DFT results

## CeMo₂Si₂C (P4/mmm, tetragonal), (001) facet
DFT-r2SCAN results
E_vac − E_F: 2.45 eV

## cuprorivaite (calcium copper silicate)
r²SCAN+U results
computed bandgap energy: 2.96 eV

## potassium hydride (KH) (Fm3̄m, cubic)
DFT-r2SCAN results
theoretical density: 1.47 g cm⁻³
energy above the convex hull of competing phases: -90 meV atom⁻¹
cohesive energy (E_coh): 1.88 eV atom⁻¹
measured: density = 1.43 g/cm³ (B1), cohesive energy = 1.89 eV per atom

## cubic indium digermanate
DFT-r2SCAN results
modulus of elasticity in shear: 98 GPa
modulus of elasticity in tension: 257 GPa

## MgCd₂ZnTe₄ (I4̄, tetragonal)
r²SCAN+rVV10 results
modulus of elasticity in shear: 16 GPa
modulus of elasticity in tension: 42 GPa

## CdSbSe₂Cl (C2/m, monoclinic)
r²SCAN+rVV10 results
largest principal effective mass of holes: 3.80 m₀
splitting between the top two valence bands at the VBM: 0.38 eV
smallest separation ΔE_min to the next band for near-edge hole states: 0.21 eV
abs(E_v↑ − E_v↓): 0.00 eV

## BaSb₂ (P2₁/m, monoclinic)
DFT-r2SCAN results
net magnetic moment μ: 0.00 μB per atom

## tin monotelluride (SnTe) (Pnma, orthorhombic)
HSE06+D3 results
enthalpy of formation: -0.31 eV atom⁻¹
measured: SnTe (Fm-3m): formation enthalpy = -61.3 kJ/mol (298 K)